Calculated properties

V2Co3 (I4/mmm, no. 139), at 16 GPa
functional: DFT (PBEsol)
lowest optical phonon at the zone centre (negative if imaginary): 112.2 cm⁻¹

ScTiS (P4/nmm, no. 129)
functional: DFT (PBEsol)
lowest optical phonon at the zone centre (negative if imaginary): 123.9 cm⁻¹

3R-MoSe2 (R3m, no. 160)
functional: r2SCAN+D3(BJ)
lowest optical phonon at the zone centre (negative if imaginary): 170.8 cm⁻¹

KTlPb2Br6 (R3, no. 146)
functional: rev-vdW-DF2
lowest optical phonon at the zone centre (negative if imaginary): 29.11 cm⁻¹

Cs2GeP2 (Ibam, no. 72), -2.4% (100) biaxial strain
functional: PET-MAD-S 1.6 (machine-learned potential)
lowest optical phonon at the zone centre (negative if imaginary): 44.92 cm⁻¹

BaCu2Si (P63/mmc)
functional: PET-MAD-S 1.6 (machine-learned potential)
lowest optical phonon at the zone centre (negative if imaginary): 42.60 cm⁻¹

Sr3InPO3 (P63/mmc, no. 194)
functional: DFT (PBEsol)
lowest optical phonon at the zone centre (negative if imaginary): -203.5 cm⁻¹

CdHgZn4S6 (P3m1)
functional: PET-OMat-S+D3(BJ) (machine-learned potential)
lowest optical phonon at the zone centre (negative if imaginary): 22.15 cm⁻¹

AgNi2Co3 (P4/mmm, no. 123)
functional: DFT (PBEsol)
lowest optical phonon at the zone centre (negative if imaginary): 88.86 cm⁻¹

Al4GeHfO10 (Amm2, no. 38)
functional: PET-MAD-S 1.6 (machine-learned potential)
lowest optical phonon at the zone centre (negative if imaginary): 110.6 cm⁻¹

MnPdCuGe2 (I-4m2, no. 119)
functional: HSE03
lowest optical phonon at the zone centre (negative if imaginary): 29.55 cm⁻¹

Lu2BiAsO8 (C2, no. 5), +1.2% (001) biaxial strain
functional: DFT (PBEsol)
remark: doubtful: the cells may differ in a second way, such as a distortion that only some of them made, so their differences needn't come from the stated change
lowest optical phonon at the zone centre (negative if imaginary): 70.04 cm⁻¹
mean electronic relative permittivity: 5.332

Ca6ZrS8 (Fm-3m)
functional: r2SCAN meta-GGA
lowest optical phonon at the zone centre (negative if imaginary): 108.1 cm⁻¹
mean lattice thermal conductivity at 300 K: 6.128 W/(m K)
mean lattice thermal conductivity at 300 K with a single isotope of each element: 6.249 W/(m K)

Pb2AlTaO6 (Fm-3m), at 4.5 GPa
functional: DFT (PBEsol)
lowest optical phonon at the zone centre (negative if imaginary): 15.75 cm⁻¹

Ruddlesden-Popper Sr3Fe2O6 (I4/mmm)
functional: PET-OMat-S (machine-learned potential)
remark: not the ground state
lowest optical phonon at the zone centre (negative if imaginary): 82.92 cm⁻¹

NbPt (P2/m), on the lattice of NbCu
functional: PET-OMat-S (machine-learned potential)
lowest optical phonon at the zone centre (negative if imaginary): 102.7 cm⁻¹

PdCuAl2 (P4/mmm, no. 123)
functional: MACE-MPA-0 (machine-learned potential)
lowest optical phonon at the zone centre (negative if imaginary): 59.24 cm⁻¹

Ta4Nb4MnFe (Cmmm, no. 65), +2.4% uniaxial strain parallel to [010]
functional: r2SCAN meta-GGA
lowest optical phonon at the zone centre (negative if imaginary): 79.36 cm⁻¹

Ti2Rh2BiAs (P-4m2, no. 115)
functional: r2SCAN+D3(BJ)
lowest optical phonon at the zone centre (negative if imaginary): 96.57 cm⁻¹

In4Ga2P3As3 (P3m1, no. 156), at 1 GPa
functional: HSE06 hybrid DFT
lowest optical phonon at the zone centre (negative if imaginary): 33.52 cm⁻¹

PdMgSn (F-43m, no. 216)
functional: r2SCAN meta-GGA
lowest optical phonon at the zone centre (negative if imaginary): 153.2 cm⁻¹

PbO2 (C2/m, no. 12), +3% uniaxial strain parallel to [010]
functional: r2SCAN meta-GGA
lowest optical phonon at the zone centre (negative if imaginary): 76.18 cm⁻¹

CdZrO3 (Pnma, no. 62)
functional: SevenNet-0 (machine-learned potential)
lowest optical phonon at the zone centre (negative if imaginary): -28.62 cm⁻¹

Al2In2PAsSb2 (Fmm2), +2% uniaxial strain along [100], other dimensions held
functional: r2SCAN meta-GGA
lowest optical phonon at the zone centre (negative if imaginary): 64.86 cm⁻¹